Computed values

CaGa2O4 (calcium gallate) (P2_1/c), Ga vacancy defect, Wyckoff position 4e (0.3, 0.1, 0.89), at the chemical potential limit most favorable to the defect
functional: r2SCAN with HSE06 band edges
remark: further charges may be stable
defect formation energy of the -3 charge state for E_F at the valence band edge: 12.41 eV